First-principles data

When RuNiCo4 in C2/m (on the lattice of RuIrCo4) is calculated with DFT (r2SCAN), the calculated E_gap is 0.00 eV.
When Pb₂CdBr₆ in P3̄1m (uniaxial strain ε = -0.5% along [112̄0]) is calculated with DFT (LDA), the volume is 29.9 Å³/atom.